Simulation summary

The (11-20) surface of Ti₂Ni₃Cu (space group P-3m1, no. 164) (4.1 Å slab) was studied in HSE06, where its WF equals 4.09 eV.